formula  system  functional  remark  result
gaseous BMe3(SMe2)  name: (dimethyl sulfide)trimethylboron  B2GP-PLYP-D3(BJ)//ωB97X-D3(BJ)  not checked against measurements; the ion is at best metastable; a dipole-bound anion wouldn't show in this basis  adiabatic electron affinity (the anion is in loosely held pieces) -0.10 eV
gaseous MoCl4(thf)  name: tetrachloro(tetrahydrofuran)molybdenum  ωB97M-V//ωB97X-D3(BJ)  not checked against measurements  adiabatic electron affinity 2.74 eV
gaseous W(CO)5(PH3)  name: pentacarbonyl(phosphine)tungsten  r2SCAN-D4//ωB97X-D3(BJ)  not checked against measurements  adiabatic electron affinity (the anion is in loosely held pieces) 0.89 eV; anion vertical detachment energy (the anion is in loosely held pieces) 2.31 eV
gaseous CHF2CF2CHF2  name: 1,1,2,2,3,3-hexafluoropropane  CCSD(T)//ωB97X-D3(BJ)  not checked against measurements; the ion is at best metastable  adiabatic electron affinity (the anion is in loosely held pieces) -0.09 eV; anion vertical detachment energy (the anion is in loosely held pieces) 5.24 eV